## Cs2NaScH6 in Fm-3m
MS-PBEl results
mean electron effective mass: 1.02 m_e